{"formula": "amorphous ternary oxide containing indium and zinc in a mole ratio of 1 to 1", "case": "H atom (of a hydroxyl; nearest O at 0.990 and 1.70 Å; its O has Zn at 2.13 Å (which has 4 O), In at 2.24 Å (6 O), In at 2.40 Å (5 O)) at interstitial H (charge +1; as a hydroxyl; nearest metals Zn at 2.2 Å, In at 2.6 Å, In at 2.7 Å, In at 2.7 Å and In at 2.9 Å)", "xc": "HSE06 on r²SCAN geometries", "remark": "such values missed their lab check, which had only other elements; a learned potential made the glass", "²H quadrupole coupling constant C_Q [MHz]": 0.218, "asymmetry parameter η of the electric field gradient tensor": 0.07}
{"formula": "transition state in the aqueous cleavage of the Si-H bond of SiH2(GeH3)-H (a cluster model of SiGe) by HF with H3O⁺", "case": "3 further explicit waters, etchant at 1 mol/L, its parts already together, direct path with no adduct; at this point: Si-F forms, Si-H breaks and 3 H transfers", "xc": "ωB97M-V/SMD//B3LYP-D4", "Si-H Wiberg bond order (bond to the leaving group)": 0.46, "q_IAO(central Si) [e]": 0.72, "intrinsic atomic orbital (IAO) charge of the departing hydrogen [e]": -0.26, "bond order (Wiberg) of the nascent Si–F bond": 0.36}
{"formula": "Ga_Al near the a-Al2O3/a-InGa3Zn2O8 interface", "case": "1.8 Å into the amorphous Al2O3 from interface 1, at a site bonded to 4 O, Fermi level at the VBM of amorphous InGa3Zn2O8, against α-Ga and fcc Al", "xc": "r²SCAN", "remark": "one site in one model; not checked against measurements", "formation energy, charge state 0 [eV]": 2.82}
{"formula": "SiH3(NMe2) adsorbed on bare β-Si3N4(10-10)", "case": "coverage 0.76 per nm², reacted: split into SiC2H8N (on N) and H (on Si), 1 Si-H bond opened", "xc": "rev-vdW-DF2//r²SCAN+rVV10", "remark": "not checked against measurements; other products may be lower", "reactive chemisorption energy, gas-phase reference (negative = exothermic) [eV]": -4.14}
{"formula": "hydroxylated m-HfO2(-111) with terminal and bridging OH coverages of 2.3 and 2.3 nm⁻²", "case": "surface Hf atom (bonded to 6 O, and to Br of the adsorbate; 1.5 Å below the adsorbate-free surface's top heavy atom; one of 2 alike) beside intact adsorbed SiBr4, areal coverage of 0.76 per square nanometer", "xc": "HSE06 ΔSCF on r²SCAN+rVV10 geometries", "remark": "its lab check passed, but had no case like this; partly dissociated, with a bond stretched by over 18%; at best metastable, as a reacted form is lower; less sure for a transition metal in a compound", "Hf 4f7/2 binding energy shift relative to the substrate peak [eV]": 0.31}
{"formula": "surface fragment Al(Me-amd)(C2H5)2 on the Al/Ru-terminated (110) face of RuAl", "case": "Me-amd: N,N'-dimethylacetamidinate", "xc": "RPBE//rev-vdW-DF2", "remark": "the same calculation in rev-vdW-DF2 missed its lab check", "adsorbate binding energy (negative = attractive) [eV]": 0.13, "formation energy referenced to solid Al and gas-phase CH4, NH3 and H2 [eV]": 7.69}
{"formula": "wurtzite ZnO", "sg": "P63mc", "case": "N on O's site next to a vacancy of Zn, net spin 1 μB at charge 0 and 2 μB at charge -1, in a metastable form at charge 0", "xc": "HSE", "remark": "one charge is never the lowest (negative U); may be a broken-symmetry spin state", "offset ΔQ of the potential energy curve minima for charge states 0 and -1 [amu^½ Å]": 2.55, "largest shift in atomic position between the relaxed 0 and -1 charge states [Å]": 0.15}
{"formula": "alpha-bismuth(III) selenide", "case": "Ir atom occupying a Bi lattice site", "xc": "r²SCAN+rVV10", "net atomic charge of Ir from Bader analysis, defect charge state +1 [e]": 0.37, "net atomic charge of Ir from Bader analysis, defect charge state 0 [e]": 0.32}
{"formula": "4H-carborundum", "case": "pair made of Si-site vanadium and a C-site vacancy, on the hexagonal C and hexagonal Si sites, net moment 2 μB at charge +1 and 1 μB at charge 0", "xc": "r²SCAN", "remark": "the spin is unsure; such barriers missed their lab check, and real ones can be far lower", "Marcus barrier for conduction-band electron capture by the +1 charge state [eV]": 0.64, "classical hole-capture energy barrier from the crossing of the configuration-coordinate curves, initial charge 0 [eV]": 0.21, "Marcus activation energy for hole capture by the defect in charge state 0 [eV]": 0.19}
{"formula": "normal As–As bond plus one extra F atom near the interface of Al2O3 with As-terminated GaAs(001)", "case": "interface 1 (Al2O3 on the upper As-terminated GaAs(001) face), 1.0 Å into the GaAs", "xc": "HISS", "remark": "one site in one model; one charge is only metastable; the passivant doesn't stay bonded at the defect; the defect moves or rebonds away from this site; the same calculation in HSE06 missed its lab check", "E(+1/0) − EV, with EV of GaAs [eV]": -0.55}
{"formula": "Ga2O3 in the amorphous phase", "case": "Ga atom (bonded to 5 O; to 4 O without the defect; 3.74 Å from the defect) at interstitial H (charge -1; as H on metal; nearest metals Ga at 1.5 Å, Ga at 2.4 Å, Ga at 3.1 Å, Ga at 3.2 Å and Ga at 3.3 Å)", "xc": "r²SCAN", "remark": "not checked against measurements; a learned potential made the glass; usually not the lowest form at this charge; without the cell's charged background, about 0.2 eV higher per unit of positive charge; with the core hole its sign may differ", "initial-state ΔBE(Ga 1s) vs. the Ga mean in the defect-free film [eV]": -0.38, "initial-state gallium 1s core-electron binding energy minus that of the same atom without the defect [eV]": -0.49}
{"formula": "a-InGaZnO (In:Ga:Zn = 1:3:6)", "case": "Zn atom (bonded to 4 O; 2.52 Å from the defect) at interstitial H (charge +1; as a hydroxyl; nearest metals Zn at 2.5 Å, Ga at 2.7 Å, In at 2.8 Å, Zn at 3.0 Å and Zn at 3.1 Å)", "xc": "LAK on r²SCAN geometries", "remark": "such values missed their lab check; a learned potential made the glass", "⁶⁷Zn quadrupole coupling C_Q (eQV_zz/h) [MHz]": -22.9}